Simulation summary

Calculations on V3Si2O8 [Pc, No. 7] with r2SCAN+U yield an energy of formation of -2.73 eV per atom.

With r²SCAN, we obtain for BaGaH5 [P2_1, No. 4] an energy of formation of -0.34 eV per atom.

Calculations on AlSiP [R3m, No. 160] with r²SCAN yield an energy of formation of -0.44 eV per atom.

With r²SCAN, we obtain for Sc3GeSe2 [Immm, No. 71] an energy of formation of -1.60 eV per atom.

Calculations on BaTe (barium telluride) [Pm-3m, No. 221] with r2SCAN+rVV10 yield an energy of formation of -1.97 eV per atom. In the lab, BaTe (Fm-3m) shows a formation enthalpy of -269.6 kJ/mol.

With r²SCAN, we obtain for Ta3Se4 [P6_3/m, No. 176] an energy of formation of -0.84 eV per atom.

With r²SCAN, we obtain for Na2LiIrO4 [P2/m, No. 10] an energy of formation of -1.53 eV per atom.

With r²SCAN, we obtain for BaVS3 [Cmc21] an energy of formation of -1.66 eV per atom.

With r²SCAN, we obtain for CuZnP2O7 [C2, No. 5] an energy of formation of -1.99 eV per atom.

With r²SCAN, we obtain for SrGe6N8 [Imm2] an energy of formation of -0.33 eV per atom.

Calculations on La3IrO7 [Cmcm] with r²SCAN yield an energy of formation of -2.86 eV per atom.

Calculations on AgBiF4 [P4/mmm, No. 123] with r²SCAN yield an energy of formation of -2.12 eV per atom.

Calculations on beta-potassium bismuth sulfide with r2SCAN+rVV10 yield an energy of formation of -0.95 eV per atom.

Calculations on In4Sn3O12 [P-1] with r²SCAN yield an energy of formation of -1.82 eV per atom.

Calculations on Rb2CaH4 [I4/mmm, No. 139] with r²SCAN yield an energy of formation of -0.43 eV per atom.

Calculations on MgGaAlTe4 [I-4, No. 82] with r2SCAN+rVV10 yield an energy of formation of -0.63 eV per atom.